PET-OMat-S (machine-learned potential) run on ZrRu2N (P4/nmm) finished: mean atomic volume = 13.4 A^3/atom
MACE-MPA-0 (machine-learned potential) run on NiPd2Sn4 (Cm), -4.5% biaxial strain in the (010) plane finished: mean atomic volume = 19.5 A^3/atom
rev-vdW-DF2 run on NbS₂ (P6̄m2, #187) finished: mean atomic volume = 20.7 A^3/atom
DFT (PBEsol) run on Al₃B₃N₃P₂Sb (P31m, #157), (0001) biaxial strain, ε = -0.75% finished: mean atomic volume = 12.1 A^3/atom